We ran PET-OMAD-S (machine-learned potential) on TaC (#63) (keeping the TaB lattice) and found that its lowest optical phonon at the zone centre (negative if imaginary) is 57.91 cm⁻¹.